Simulation summary

We ran GGA-PBEsol on a Ge_V center in A15 V3Co (sublattice concentration 1/24) and found that its ΔE_sub is -0.3 eV.

When Ti substituting for Sn in chalcopyrite CdSnP2 (I-42d) (1 in 8) is calculated with MACE-MPA-0+D3(BJ) (machine-learned potential), the ΔE_sub is -0.6 eV.

When an Au_Pd center (site 2 of 4) in Fe2Pd9Bi (P4/mmm) (sublattice concentration 1/18) is calculated with r²SCAN (remark: doubtful: it includes the strain energy of another functional's geometry), the ΔE_sub is 0.1 eV.

When a Mn_Si center in Pt3Si (C2/m) (sublattice concentration 1/8) is calculated with HSE, the ΔE_sub is 0.9 eV.